crystal; case; method; remark; thermodynamic energy threshold E_thr at 0 K [eV]
gas-phase dissociative ionization e⁻ + ZnMe(tBu) → Zn(tBu) + CH3⁺ + 2 e⁻; -; r2SCAN-D4//ωB97X-D3(BJ); not checked against measurements; 12.86
the gas-phase ion-pair formation e⁻ + NiPr2 → NiPr⁺ (rearranged) + iPr⁻ + e⁻; parent molecule: diisopropylaminyl radical; PBE0-D3(BJ)//ωB97X-D3(BJ); not checked against measurements; 9.73
gas-phase dissociative electron attachment e⁻ + InMe(OiPr) → InMe⁻ + OiPr; -; ωB97M-V//ωB97X-D3(BJ); not checked against measurements; 1.79
gas-phase ion-pair formation e⁻ + BMe2(OEt) → BMe2⁺ + OEt⁻ + e⁻; -; ωB97M-V//ωB97X-D3(BJ); not checked against measurements; 10.15
gas-phase ion-pair formation e⁻ + YMeCl2 → YMeCl⁺ + Cl⁻ + e⁻; -; PBE0-D3(BJ)//ωB97X-D3(BJ); not checked against measurements; 7.88
gas-phase ion-pair formation e⁻ + Hf(NMe2)3(OMe) → Hf(NMe2)2(OMe)⁺ + NMe2⁻ + e⁻; -; r2SCAN-D4//ωB97X-D3(BJ); not checked against measurements; 8.89
gas-phase ion-pair formation e⁻ + SnH(OMe)2 → SnH(OMe)⁻ + OCH3⁺ (rearranged) + e⁻; -; PBE0-D3(BJ)//ωB97X-D3(BJ); not checked against measurements; 8.09
gas-phase ion-pair formation e⁻ + MgHEt → MgH⁺ + C2H5⁻ + e⁻; -; r2SCAN-D4//ωB97X-D3(BJ); not checked against measurements; 9.62